Simulation summary

formula	space group	system	functional	result
TlCuThSe3	Cmcm	Th on Cu's site	r²SCAN+rVV10 with HSE06 band edges	emission FWHM at room temperature for electron capture in charge state +3 0.33 eV
Zn3Se2S	Cc	(010) surface, ending in Zn2SeS over Zn2Se2	DFT-r2SCAN	surface relaxation Δz of the outer Se atoms (relative to the slab center, outward positive) 0.18 Å; surface relaxation Δz of the outer Zn atoms (relative to the slab center, outward positive) -0.47 Å; surface relaxation Δz of the outer S atoms (relative to the slab center, outward positive) 0.08 Å
Mn3Ni (0001)	P63/mmc, No. 194	outermost layer Mn3Ni, subsurface Mn3Ni	DFT-r2SCAN	electron work function 4.6 eV
MgBeSn2As4	I-4	V on Sn's site, site 2d at 0 0.5 0.75, in the growth that favours it most	r²SCAN+rVV10 with HSE06 band edges	E_form at the VBM (q = +1) 1.78 eV; E_form at the VBM (q = 0) 1.80 eV; E_form at the VBM (q = -1) 2.15 eV; E_form at the VBM (q = -2) 3.77 eV